DFT results

monoclinic InGaZnO4 (IGZO) (No. 10), selenium incorporated on the oxygen sublattice, ordered-cation cell, O site, neighbours 1 Ga + 3 In, d_avg = 2.15 Å, M = 0 μB (q = +6), M = 1 μB (q = +5), metastable at q = +6 | DD-r2SCAN (remark: it has rearranged away from the named sites; the same atoms are lower as another defect; a lower electronic state was found; one charge is never the lowest (negative U); an unsure charge correction; one vibration describes it poorly; such barriers missed their lab check, and real ones can be far lower) | classical hole trapping barrier from configuration-coordinate potential energy curves, defect charge +5 before capture 0.37 eV